## Zr₂BTe in P6₃/mmc
HSE03 results
density of electronic states g(E) within roughly 0.4 eV on either side of the Fermi level: 0.380 states/eV per atom

## Cr4AgZnSe8 in F-43m
HSE06 results
density of electronic states g(E) within roughly 0.4 eV on either side of the Fermi level: 0.234 states/eV per atom
DOS spin polarization near E_F: 38.13 %
maximum spin magnetic moment on a single atom: 3.139 μB